First-principles data

Within HSE06, zinc-blende GaAs in F-43m (+6.75% shear strain between [001] and [110]) is found to have a theoretical band gap of 0.93 eV. As measured, unstrained GaAs (F-43m) has a band gap of 1.42 eV (298 K, direct).
MgNi2O3 in C2/m was studied in r²SCAN, where its volume per atom equals 9.1 Å^3/atom.